Calculated properties

At the r²SCAN level, MgCN2 (space group R-3m) (+2% biaxial strain in the (0001) plane, other dimensions held) (remark: without LO-TO splitting) shows a top optical phonon of 2114 cm⁻¹. At the HISS level, Al2LaSi2 (space group P-3m1) ((0001)-plane biaxial strain: +3%, cell clamped out of plane) (remark: without LO-TO splitting) shows a top optical phonon of 347 cm⁻¹. At the r²SCAN level, SrTe (space group P6_3/mmc) (pressurized to 1.5 GPa) (remark: without LO-TO splitting) shows a top optical phonon of 171 cm⁻¹. At the GGA-PBEsol level, CdAs2 (space group I4122) (-0.8% uniaxial strain along [001]) (remark: without LO-TO splitting) shows a top optical phonon of 252 cm⁻¹. According to r2SCAN+D3(BJ)-ATM, HfO3Zn (space group R3c) (remark: without LO-TO splitting) has a top optical phonon of 763 cm⁻¹. At the SevenNet-0 (machine-learned potential) level, BrCl5CsGeTl (space group Imm2) (remark: without LO-TO splitting) shows a top optical phonon of 301 cm⁻¹. According to r²SCAN, CN2O2Y2 (space group P-3m1) (+2.25% shear, axes [11-20] and [1-100]) (remark: without LO-TO splitting) has a top optical phonon of 2138 cm⁻¹. According to r²SCAN, LiBaOH (space group P4/nmm) (remark: without LO-TO splitting) has a top optical phonon of 925 cm⁻¹. At the r2SCAN+D3(BJ) level, ordered AlSe0.75S0.25 (space group Cm) (remark: without LO-TO splitting) shows a top optical phonon of 474 cm⁻¹. According to GGA-PBEsol, zeta′-Au5Sn (remark: without LO-TO splitting) has a top optical phonon of 142 cm⁻¹. At the GGA-PBEsol level, I3PZn3 (space group Pm) (remark: without LO-TO splitting) shows a top optical phonon of 382 cm⁻¹. At the r²SCAN level, CdZn4S2Se3 (space group R3m) (remark: without LO-TO splitting) shows a top optical phonon of 333 cm⁻¹. According to GGA-PBEsol, Al2GaN5Tl2 (space group I-4m2) (remark: without LO-TO splitting) has a top optical phonon of 672 cm⁻¹. According to rVV10, AsBi3Se3Te3 (space group R3m) (at the lattice parameters of Bi3SbSe3Te3) (remark: without LO-TO splitting) has a top optical phonon of 168 cm⁻¹. At the GGA-PBEsol level, Cu2GeHgSe2Te2 (space group Fmm2) ((010) biaxial strain, ε = -0.8%) (remark: without LO-TO splitting) shows a top optical phonon of 243 cm⁻¹. According to GGA-PBEsol, GeSi2 (space group I-4m2) (remark: without LO-TO splitting) has a top optical phonon of 478 cm⁻¹. At the GGA-PBEsol level, ordered In0.625Ga0.375As (space group R3m) (remark: without LO-TO splitting) shows a top optical phonon of 254 cm⁻¹. According to PET-OMat-S (machine-learned potential), AlAsGa3N3 (space group P3m1) (+1.2% shear, axes [1-100] and [11-20]) (remark: without LO-TO splitting) has a top optical phonon of 610 cm⁻¹. According to GGA-PBEsol, GeNiTi (space group Pnma) ((001) biaxial strain, ε = -0.75%) (remark: without LO-TO splitting) has a top optical phonon of 324 cm⁻¹. According to GGA-PBEsol, MgGeN2 (space group R-3m) (+1% uniaxial strain along [11-20]) (remark: without LO-TO splitting) has a top optical phonon of 667 cm⁻¹. At the r²SCAN level, O4SiTi (space group I4_1/a) (remark: without LO-TO splitting) shows a top optical phonon of 912 cm⁻¹. At the GGA-PBEsol level, B20 RuGe (space group P213) (-1% uniaxial strain along [110]) (remark: without LO-TO splitting) shows a top optical phonon of 304 cm⁻¹. At the LDA level, ClO2Rb (space group Cmcm) (remark: without LO-TO splitting) shows a top optical phonon of 808 cm⁻¹. At the GGA-PBEsol level, CuGa2LiSe4 (space group I-42m) (at the lattice parameters of LiCuAl2Se4) (remark: without LO-TO splitting) shows a top optical phonon of 390 cm⁻¹. According to PET-OMAD-S (machine-learned potential), AgBaBrI5 (space group P1) (remark: without LO-TO splitting) has a top optical phonon of 167 cm⁻¹. According to CHGNet 0.3.0 (machine-learned potential), CdZn3Se4 (space group P-4m2) (remark: without LO-TO splitting) has a top optical phonon of 195 cm⁻¹. According to r²SCAN, Ag2Cl6GaNa (space group R3) (at the lattice parameters of NaAg2InCl6) (remark: without LO-TO splitting) has a top optical phonon of 270 cm⁻¹. At the r²SCAN level, F6NaRb2Tl (space group R-3) (remark: without LO-TO splitting) shows a top optical phonon of 486 cm⁻¹. According to N12, ordered Ga0.5Al0.5P (space group R3m) ((0001) biaxial strain, ε = +0.75%) (remark: without LO-TO splitting) has a top optical phonon of 444 cm⁻¹. At the HISS level, Nb5Fe (space group Cmmm) (remark: without LO-TO splitting) shows a top optical phonon of 261 cm⁻¹. At the GGA-PBEsol level, CdGeIn2O6 (space group R3) (remark: without LO-TO splitting) shows a top optical phonon of 624 cm⁻¹. According to PET-OMat-S (machine-learned potential), Ge2MoSn (space group Pmc2_1) (at the lattice parameters of SnPbGe2) (remark: without LO-TO splitting) has a top optical phonon of 226 cm⁻¹.